Calculated properties

Crystal, Symmetry, Functional, Result
MnPdTe6, R-3, r²SCAN+rVV10, ρλ along the worst axis 21.6 ×10⁻¹⁶ Ω m²; charge-current spin polarization Pj 3 %
La2Pd2GeBi, P-6m2, r²SCAN, ρλ along the worst axis 63.7 ×10⁻¹⁶ Ω m²